Simulation summary

Q: What does r2SCAN+U give for ZnNi7Al16O32 in Cm?
A: The average volume per atom is 9.4 Å3/atom.